| Formula | Symmetry | Case | Theory | V/N [Å^3/atom] |
|---|---|---|---|---|
| ordered Hf0.25Zr0.75O2 | P-4m2 | biaxial ε∥ = -0.8%, (001) plane | r²SCAN | 11.1 |